First-principles data

TM run on W-Ni compound W3Ni2 (C2/m) (remark: doubtful: it includes the strain energy of another functional's geometry) finished: heat of formation = 0.06 eV/atom